Task: estimate the r2SCAN, of the electrons alone result for CaCN₂ (calcium carbodiimide) (space group R-3m).
Answer: refractive index 1.790 and n_max − n_min 0.463

Q: What does PBEsol, of the electrons alone, at long wavelengths give for Sr₂PdTiO₆ (space group C2/m)?
A: The refractive index is 2.955 and the n_max − n_min is 0.046.

Q: What does r2SCAN, of the electrons alone, at long wavelengths give for RbAuF₂ (space group R-3m)?
A: The refractive index is 1.541 and the n_max − n_min is 0.022.

Q: What does r2SCAN, of the electrons alone, at long wavelengths give for CsAsTeO₆ (space group P312)?
A: The refractive index is 1.714 and the n_max − n_min is 0.197.